First-principles data

## Mn2LiF6 (space group #102)
DFT (r2SCAN) results
heat of formation: -2.94 eV/atom

## Sc3ZrSi4 (space group Pmm2)
DFT (r2SCAN) results
heat of formation: -0.89 eV/atom

## In3Pt15Gd2 (space group #166)
DFT (r2SCAN) results
heat of formation: -0.65 eV/atom

## MnTlF4 (space group #15)
r2SCAN+rVV10 results
heat of formation: -2.63 eV/atom

## Zr6H7 (space group #160)
DFT-LDA results
heat of formation: -0.51 eV/atom

## BaMn2CmO6 (space group #123)
DFT (r2SCAN) results
heat of formation: -2.72 eV/atom

## CrMn2Br2Cl4 (space group #14)
r2SCAN+U+rVV10 results
heat of formation: -1.37 eV/atom

## silver sulfide (space group #15)
r2SCAN+D4 results
heat of formation: -0.07 eV/atom
measured: Ag2S (α): formation enthalpy -31.31 kJ/mol (298 K)